Calculated properties

CrB-type ZrAl [Cmcm] | optB88-vdW | electronic DOS in a window of about ±0.4 eV centered on the Fermi energy 0.867 states/eV per atom
PbZnSe2 [P4/mmm, tetragonal] | LDA (VWN) | electronic DOS in a window of about ±0.4 eV centered on the Fermi energy 0.245 states/eV per atom
Pt4MoVSi6 [Pm, monoclinic], neutral vanadium-on-Pt antisite (site 3 of 4), periodic cell with 24 atoms | hybrid DFT (HSE06) | electronic DOS in a window of about ±0.4 eV centered on the Fermi energy 0.199 states/eV per atom
Mo2W3Nb3 [R-3m, rhombohedral], neutral V_Mo, periodic cell with 32 atoms | DFT (PBEsol) (remark: doubtful: the average over energy may be far from the value at the Fermi level itself, and can even change the other way) | electronic DOS in a window of about ±0.4 eV centered on the Fermi energy 0.644 states/eV per atom
rock-salt tantalum monocarbide | LAK | electronic DOS in a window of about ±0.4 eV centered on the Fermi energy 0.301 states/eV per atom
Ca2N [R-3m], P substituting for N, 1 in 16 | optB86b-vdW | electronic DOS in a window of about ±0.4 eV centered on the Fermi energy 0.319 states/eV per atom
Hf2Ti3Al2C3 [R-3m], neutral C vacancy (next to 6 Ti), 40-atom cell | DFT (r2SCAN) | electronic DOS in a window of about ±0.4 eV centered on the Fermi energy 0.374 states/eV per atom
ScRh6Ga5 [Cmmm] | DFT-LDA | electronic DOS in a window of about ±0.4 eV centered on the Fermi energy 0.379 states/eV per atom
Zr3Pt2AuAl3 [P31m], neutral Au-on-Zr antisite, 54-atom cell | DFT (PBEsol) | electronic DOS in a window of about ±0.4 eV centered on the Fermi energy 0.533 states/eV per atom
hexagonal Pd2Ge, Bi_Ge (site 1 of 2), Bi doping level: 16.7% | DFT (PBEsol) | electronic DOS in a window of about ±0.4 eV centered on the Fermi energy 0.218 states/eV per atom
La2Au3ZnGa4 [P-4m2] | r2SCAN+SOC | electronic DOS in a window of about ±0.4 eV centered on the Fermi energy 0.418 states/eV per atom
TaNbSi3C5 [P3m1], W substituting for Ta, 1 in 4 | hybrid DFT (HSE06) | electronic DOS in a window of about ±0.4 eV centered on the Fermi energy 0.245 states/eV per atom
Al7Zn2Y3 [R-3m, rhombohedral], neutral Zn_Al (6-fold site), periodic cell with 48 atoms | DFT (r2SCAN) | electronic DOS in a window of about ±0.4 eV centered on the Fermi energy 0.310 states/eV per atom
Sn3Ge3Si [Imm2, orthorhombic], neutral Si_i, periodic cell with 28 atoms | hybrid DFT (HSE06) | electronic DOS in a window of about ±0.4 eV centered on the Fermi energy 0.141 states/eV per atom
GaPt6Ti [P4/mmm, tetragonal] | WC | electronic DOS in a window of about ±0.4 eV centered on the Fermi energy 0.499 states/eV per atom
ordered Ni7Ga0.5Al0.5 [P4/mmm, tetragonal], neutral Al_Ni (site 2 of 5), periodic cell with 32 atoms | DFT (PBEsol) | electronic DOS in a window of about ±0.4 eV centered on the Fermi energy 1.246 states/eV per atom | spin polarization around the Fermi energy -34.17 % | maximum site-projected spin moment 0.474 Bohr magnetons
Mg3Pt12Ag [P4/mmm], neutral Pt vacancy (site 1 of 5), 32-atom cell | DFT (r2SCAN) | electronic DOS in a window of about ±0.4 eV centered on the Fermi energy 0.735 states/eV per atom
ZrS [P4/nmm], Li substituting for Zr, 12.5% Li | HSE12s | electronic DOS in a window of about ±0.4 eV centered on the Fermi energy 0.386 states/eV per atom
Cu3SbSe4 [Pmn21, orthorhombic], Bi_Se (site 1 of 3), substituted fraction x = 1/16 | DFT-LDA | electronic DOS in a window of about ±0.4 eV centered on the Fermi energy 0.443 states/eV per atom
NiRh2Sc [P4/mmm, tetragonal], Fe_Rh, substituted fraction x = 1/16 | DFT (PBEsol) | electronic DOS in a window of about ±0.4 eV centered on the Fermi energy 1.067 states/eV per atom | spin polarization around the Fermi energy -0.83 % | net μ_spin per cell 3.386 Bohr magnetons | maximum site-projected spin moment 2.708 Bohr magnetons
V8Zn [I4/mmm], Mo substituting for V (next to 12 V and 2 Zn), 1 in 24 | DFT-LDA | electronic DOS in a window of about ±0.4 eV centered on the Fermi energy 1.260 states/eV per atom
GaInPSb [P3m1, trigonal], Sn_In, Sn doping level: 25% | r2SCAN+D3(BJ) | electronic DOS in a window of about ±0.4 eV centered on the Fermi energy 0.249 states/eV per atom
ordered Mo0.75W0.25Pt [Fmm2, orthorhombic] | DFT (PBEsol) | electronic DOS in a window of about ±0.4 eV centered on the Fermi energy 0.665 states/eV per atom | formation energy referenced to the Pmma phases of MoPt and WPt -2.774 meV atom⁻¹
CrB-type nickel monoboride, O_B, substituted fraction x = 1/12 | DFT (PBEsol) | electronic DOS in a window of about ±0.4 eV centered on the Fermi energy 0.384 states/eV per atom
Sn6Si5C [Cm, monoclinic] | DFT (r2SCAN) | electronic DOS in a window of about ±0.4 eV centered on the Fermi energy 0.120 states/eV per atom
ordered PtS0.2Se1.8 [P3m1, trigonal], neutral V_Se (site 9 of 9), periodic cell with 60 atoms | rVV10 | electronic DOS in a window of about ±0.4 eV centered on the Fermi energy 0.298 states/eV per atom
ordered Ta0.5Nb0.5C [P-6m2, hexagonal], Cr_Nb, substituted fraction x = 1/8 | r2SCAN+rVV10 | electronic DOS in a window of about ±0.4 eV centered on the Fermi energy 0.392 states/eV per atom | spin polarization around the Fermi energy 9.04 % | maximum site-projected spin moment 2.277 Bohr magnetons
Ga3Cu2Zr2 [P21/m, monoclinic], neutral Ga_Zr (9-fold site), periodic cell with 28 atoms | r2SCAN+D3(BJ)-ATM | electronic DOS in a window of about ±0.4 eV centered on the Fermi energy 0.367 states/eV per atom
VRb2Cl5Br [I4mm, tetragonal], Ta_V, substituted fraction x = 1/4 | AM05 | electronic DOS in a window of about ±0.4 eV centered on the Fermi energy 0.358 states/eV per atom | spin polarization around the Fermi energy 95.39 % | net μ_spin per cell 3.999 Bohr magnetons | maximum site-projected spin moment 1.447 Bohr magnetons
Rh2MgCa2 [C2/m, monoclinic] | DFT (r2SCAN) | electronic DOS in a window of about ±0.4 eV centered on the Fermi energy 0.508 states/eV per atom | Hill shear modulus 28.92 GPa | isotropic Young's modulus in the Voigt–Reuss–Hill (VRH) scheme 75.99 GPa | Hill-averaged Poisson ratio 0.314 | polycrystalline longitudinal sound velocity 4.694 km/s | v_t (polycrystal) 2.444 km/s
ZrRh3Zn2 [P-3m1], Hf substituting for Zr, 1 in 6 | DFT (r2SCAN) | electronic DOS in a window of about ±0.4 eV centered on the Fermi energy 0.349 states/eV per atom
ZnRh9W2 [P4/mmm, tetragonal], Pd_Rh (site 4 of 4), Pd doping level: 11.1% | DFT (PBEsol) | electronic DOS in a window of about ±0.4 eV centered on the Fermi energy 0.765 states/eV per atom